First-principles data

| Compound | Symmetry | Functional | Result |
|---|---|---|---|
| GaAlP₂ | P6₃mc, #186 | r²SCAN | bulk modulus 89 GPa |
| Pt2Te3 | P63/mmc | LDA | net moment 0.00 μB/atom |
| Ta₂Ni₃Si Laves phase | - | r²SCAN | largest atomic moment 0.57 μB; magnetisation 0.44 T; size of the spin polarisation at Fermi level 5 %; lead of parallel spins over the best other order 17 meV per magnetic atom |
| AlCr₁₂Rh₇O₄₈ | R3, #146 | r2SCAN+U | bulk modulus 33 GPa |